Computed values

crystal & symmetry & case & theory & remark & relative formation energy of P (most stable site = 0) under extreme Ni-rich conditions, at which a native defect forms at no energy cost [eV] & relative formation energy of P (most stable site = 0) under extreme Si-rich conditions, at which a native defect forms at no energy cost [eV] & relative formation energy of P (most stable site = 0) at chemical potentials midway between the two limits [eV] \\
\hline
nickel silicide Ni₂Si & No. 62 & P_Si defect & DFT-PBEsol & not checked against measurements & 0.00 & 0.00 & 0.00 \\